{"compound": "gas-phase dissociation Hf(OMe)4(thf) → Hf(OMe)3(thf) + OCH3", "system": "thf: tetrahydrofuran", "method": "PBE0-D3(BJ)//ωB97X-D3(BJ)", "remark": "not checked against measurements", "bond dissociation energy at 0 K [eV]": 4.85}